Within PBEsol on HSE06 geometries, a defect pair of a Cl-for-O substitution and a Ta-for-Zr substitution in monoclinic zirconium oxide (charge 0, spin 1, on the O site with 3 Zr at a mean 2.09 Å, about C1 symmetry, nucleus: Zr with 7 O at 2.05 to 2.28 Å, 3.19 Å from the atom with the most spin) (remark: hardly checked against measurements for such a metal; the isotropic part lacks core polarization) is found to have a ⁹¹Zr dipolar hyperfine term T (A∥ = a_iso + 2T) of -1.34 MHz.